At the r2SCAN level, SrCa3Ni13 in R3m shows an E_f of -0.02 eV/atom.
At the r2SCAN level, SrBe3O4 in P-62c shows an E_f of -2.99 eV/atom.
At the revTPSS level, Ir2ZnB2 (iridium zinc boride) in I4/mmm shows an E_f of -0.23 eV/atom.
At the r2SCAN level, the Y-Al compound Y9Al in Cmmm shows an E_f of -0.06 eV/atom.
According to HSE06, Th2N2Te in P-3m1 has an E_f of -1.90 eV/atom.
According to r2SCAN, K23Tl(CN2)12 in Cm has an E_f of -0.57 eV/atom.
According to r2SCAN, the Rh-Al compound Rh3Al in I4/mmm has an E_f of -0.52 eV/atom.
According to r²SCAN+rVV10, Mg4HfTe6 (magnesium hafnium telluride) in P-31m has an E_f of -0.94 eV/atom.
At the HSE06 level, LiSc2HfTiN5 in P41 shows an E_f of -1.75 eV/atom.
According to r2SCAN, ScNbC2 in R-3m has an E_f of -0.74 eV/atom.
At the r2SCAN level, CsZnAmS3 in Cmcm shows an E_f of -1.58 eV/atom.
At the r²SCAN+U+rVV10 level, Pb2Mn5O12 (lead manganese oxide) in C2/m shows an E_f of -1.76 eV/atom.